At the r²SCAN level, MgTb₂Ge₂ (space group P4/mbm) shows a states at the Fermi level of 0.26 per eV per atom.

At the r²SCAN level, Li₁₁GeAs₅ (space group Cm) shows a states at the Fermi level of 0.020 per eV per atom.

According to r²SCAN, Ir₅Sc₂SiB₂ (space group P4/mbm) has a states at the Fermi level of 0.24 per eV per atom.

At the r²SCAN level, Ga₅CoEr (space group P4/mmm) shows a states at the Fermi level of 0.25 per eV per atom.

At the r²SCAN level, Pd2In3 (space group P-3m1) shows a states at the Fermi level of 0.27 per eV per atom.

At the r²SCAN level, Rh₄WMg₃ (space group P4/mmm) shows a states at the Fermi level of 0.54 per eV per atom.

At the r²SCAN level, Pd₅Te₂ (space group C2/c) shows a states at the Fermi level of 0.54 per eV per atom.

At the r²SCAN level, Pt₉Pd₂Fe (space group P4/mmm) shows a states at the Fermi level of 1.13 per eV per atom.

According to r²SCAN, HfPa₃Li₄Se₈ (space group R3̄m) has a states at the Fermi level of 0.34 per eV per atom.

At the r²SCAN level, ZnPdNiSc (space group F4̄3m) shows a states at the Fermi level of 0.63 per eV per atom.

At the r²SCAN level, RhMgSc₂ (space group Immm) shows a states at the Fermi level of 0.50 per eV per atom.

According to r²SCAN, AlCrHf (space group Imma) has a states at the Fermi level of 0.85 per eV per atom.

At the r²SCAN level, Rh₄La₅Si₁₀ (space group P4/mbm) shows a states at the Fermi level of 0.48 per eV per atom.

At the r²SCAN level, InAu₂Dy (space group Fm3̄m) shows a states at the Fermi level of 0.38 per eV per atom.

At the r²SCAN level, Pt₄FeNb (space group C2/m) shows a states at the Fermi level of 0.55 per eV per atom.

According to r²SCAN, Sc2AuSn (space group I4/mmm) has a states at the Fermi level of 0.63 per eV per atom.

According to r²SCAN, ZnPdLaGe₂ (space group I4̄m2) has a states at the Fermi level of 0.24 per eV per atom.

According to r²SCAN, CsCl-type PdLu (space group Pm3̄m) has a states at the Fermi level of 0.52 per eV per atom.

According to r²SCAN, Sn₃Zn₃La₂ (space group Pmmm) has a states at the Fermi level of 0.44 per eV per atom.

At the r²SCAN level, InAuZr₄N₂ (space group P6̄m2) shows a states at the Fermi level of 0.41 per eV per atom.

At the r²SCAN level, CuPdYSi₂ (space group I4̄m2) shows a states at the Fermi level of 0.31 per eV per atom.

According to r²SCAN, InSc₃ (space group Pmmn) has a states at the Fermi level of 0.66 per eV per atom.

According to r²SCAN, Pt₁₉Sr₅ (space group R3̄m) has a states at the Fermi level of 0.56 per eV per atom.

According to r²SCAN, Sr2Mg12Ag7 (space group P-6) has a states at the Fermi level of 0.44 per eV per atom.

At the r2SCAN+rVV10 level, RhAu2Bi4 (space group C2/m) shows a states at the Fermi level of 0.48 per eV per atom.

At the r²SCAN level, Pt₂O₃F₂ (space group P1̄) shows a states at the Fermi level of 0.30 per eV per atom.

According to r²SCAN, Ca8Pt2Bi (space group C2/m) has a states at the Fermi level of 0.51 per eV per atom.

At the r2SCAN+rVV10 level, V₂NbS₆ (space group C2/m) shows a states at the Fermi level of 0.44 per eV per atom.

According to r2SCAN+U+rVV10, Rb2MnI6 (space group Fm-3m) has a states at the Fermi level of 0.54 per eV per atom.

At the r²SCAN level, Ga₃Pt₄ScLa₂ (space group P4̄m2) shows a states at the Fermi level of 0.61 per eV per atom.

According to r²SCAN, La₅Si₂ (space group C2/c) has a states at the Fermi level of 0.96 per eV per atom.

At the r²SCAN level, PdRu₂Zr₃ (space group P4/mmm) shows a states at the Fermi level of 0.73 per eV per atom.